Formula	Space group	Case	Functional	RPBE energy above the lower-energy polymorph in the attempt's report [meV per atom]
SrO2	I4/mmm	compare: structure	RPBE against the same structure	45